{"compound": "a-InGaZnO (In:Ga:Zn = 2:1:1)", "system": "In atom (bonded to 6 O; to 5 O without the defect; 3.69 Å from the defect) at interstitial H (charge +1; as a hydroxyl; nearest metals Zn at 2.4 Å, In at 2.6 Å, Zn at 2.6 Å, Ga at 2.7 Å and In at 2.8 Å)", "method": "LAK on r²SCAN geometries", "remark": "such values missed their lab check, which had only other elements; a learned potential made the glass; includes a lasting rearrangement of the glass", "quadrupole coupling constant C_Q of ¹¹⁵In [MHz]": 214}
{"compound": "fully H-covered 4H-SiC(0001) (one adatom on each surface Si site)", "system": "surface Si atom (bonded to H and 3 C; level with the surface's top heavy atom; one of 12 alike)", "method": "r²SCAN on r²SCAN+rVV10 geometries", "ground-state QTAIM charge of Si [e]": 2.72, "QTAIM charge of Si in the presence of the core hole, including the hole's charge [e]": 1.69}
{"compound": "Sn-substituted Pca2₁ ZrO2, 18.8% of cation sites", "system": "fully relaxed (zero stress), one Zr26Sn6O64 SQS realization, single ferroelectric domain, Voigt axes 1 ∥ long lattice vector and 3 ∥ P counted from fluorite", "method": "hybrid DFT (HSE06)", "remark": "not checked against measurements", "d33,f piezo coefficient of a clamped thin film (c-axis direction) [pm/V]": -7.38}
{"compound": "a 4-atom W cluster on bare TiN(100)", "system": "unreacted with the surface", "method": "DFT-PBEsol", "remark": "the same calculation in r2SCAN+rVV10 missed its lab check", "energy of the heaped or upright form less the flat-lying form [eV]": 2.36}
{"compound": "a-SiO2 with OH coverage of 4.1 nm⁻²", "system": "C atom (in a molecule with no bond to the surface; bonded to 3 H and C) of intact adsorbed EtI, areal coverage of 0.69 per square nanometer", "method": "r²SCAN+rVV10", "remark": "one small patch, and a learned potential made the glass; the surface is metastable, as it has a lower form", "minimum C–H bond length [Å]": 1.09, "longest C–H bond [Å]": 1.10, "carbon–carbon bond length [Å]": 1.50, "vertical offset Δz from the highest non-H atom of the pre-adsorption surface [Å]": -1.2}
{"compound": "S adatom defect in free-standing monolayer MoS2 (2H phase)", "method": "hybrid DFT (HSE06)", "remark": "such sites, shapes and spins missed their lab check", "M_tot (spin only, q = +1) [μB]": 1, "M_tot (spin only, q = 0) [μB]": 0.0}
{"compound": "InGaZnO4 (indium gallium zinc oxide)", "space_group": "P2/m", "system": "Ga_i, Ga and Zn ordered in rows, charge +2, spin 1/2, about Cs symmetry, nucleus: Ga with 5 O at 1.86 to 2.03 Å, 4.85 Å from the atom with the most spin", "method": "r²SCAN on HSE06 geometries", "remark": "this charge is never the stable one", "nuclear quadrupole coupling constant (NQCC) of gallium-69 [MHz]": -19.4, "net spin within the atom's Voronoi cell [electrons]": 0.005}
{"compound": "(0001) twin interface in MoP (WC type)", "method": "DFT (r2SCAN)", "remark": "not checked against measurements", "work of separation relative to the crystal's relaxed free surfaces [J m⁻²]": 5.83, "bulk W_sep on the GB planes [J m⁻²]": 6.00}
{"compound": "P at the Σ5 [001] symmetric tilt grain boundary with (210) boundary plane in fcc Cu", "system": "on Cu sites, solute coverage 3.5 atoms/nm²", "method": "LAK + Landauer transport", "remark": "the same calculation in r2SCAN missed its lab check on pure metals' clean boundaries; the solute changed the boundary's structure; may not be converged", "solute contribution to the specific grain boundary resistance [fΩ m²]": 0.424, "resistance-area product [fΩ m²]": 0.569, "average electron reflection coefficient [%]": 39.7, "Landauer conductance divided by cross-sectional area [×10¹⁵ S/m²]": 0.6966}
{"compound": "amorphous GaZnO_x (Ga/Zn = 5/1)", "system": "Ga atom (neighbours O at 1.90, 1.92, 1.93, 1.95 and 2.00 Å; nearest metal Ga at 2.89 Å; 2.28 Å from the defect) at an O vacancy (charge +2; the missing O was bonded to 1 Ga and 2 Zn; nearest metals Ga at 2.3 Å, Zn at 2.9 Å, Ga at 2.9 Å, Zn at 2.9 Å and Ga at 3.3 Å)", "method": "HSE06 on r²SCAN geometries", "remark": "such values missed their lab check; a learned potential made the glass", "⁷¹Ga quadrupolar coupling constant C_Q [MHz]": 25.1, "η_Q": 0.42}
{"compound": "chlorine-passivated (2×1) reconstruction of the silicon (001) surface, outside the reaction site", "system": "reaction SiH3CH3(g) → SiH2CH3* + H* (dissociative adsorption) at the two atoms of one dimer (bare Si and bare Si), 2.36 nm² supercell", "method": "HSE06-D3(BJ)//r²SCAN+rVV10 with a ωB97M-V cluster correction", "remark": "r2SCAN+rVV10 missed its lab check on barriers", "barrier height referenced to the adsorbed state [eV]": 0.42, "transition-state energy relative to the separated reactants [eV]": -0.43, "energy barrier of the reverse step [eV]": 2.12}
{"compound": "bond-breaking step that turns adsorbed IrF4 into adsorbed IrF3 plus fluorine adatom on Al/Ir-terminated IrAl(110)", "method": "rev-vdW-DF2", "remark": "the saddle has no imaginary mode on a rigid slab; further bonds break past the saddle", "breaking Ir-F bond distance at the TS [Å]": 3.17, "net Bader charge of the adsorbate at the transition state [e]": -2.61, "zero-point vibrational energy correction to the forward reaction barrier [eV]": -0.05}